r2SCAN run on Hg₃SnH₄ (P-1) finished: density of states at the Fermi level with spin-orbit coupling = 0.14 per eV per atom
r2SCAN run on Y₅Co₂Te (I4/mcm) finished: density of states at the Fermi level with spin-orbit coupling = 0.60 per eV per atom